Computed values

| Crystal | Symmetry | System | Method | Remark | Energy relative to the P4/mmm ordering with 33% unlike pairs [meV/atom] |
|---|---|---|---|---|---|
| BaSrHf2O6 | P4/mmm | P4/mmm configuration, 67% heteroatomic pairs | PBE | doubtful: it includes the strain energy of another functional's geometry | 2.423 |
| BaSrTi2O6 | Fm-3m | - | PBE | doubtful: it includes the strain energy of another functional's geometry | 6.680 |
| Hf2VRh | I4_1/amd | - | RPBE | doubtful: it includes the strain energy of another functional's geometry | 5.395 |